Calculated properties

Formula, Symmetry, Case, Functional, Remark, Result
stannite Cu₂HgSnSe₄, -, "Mn(Cu) center, substitution level 1/8", optPBE-vdW, "doubtful: the moment doesn't fit the electron count, so bands are partly filled on this k-mesh", net magnetic moment of the simulation cell (spin only) 4.37 Bohr magnetons; highest spin magnetic moment among all atomic sites 4.093 Bohr magnetons
Hf₄GePN₂, "P-6m2, no. 187", -, GGA-PBEsol, -, lowest zone-centre optic mode frequency (negative when imaginary) 76.91 1/cm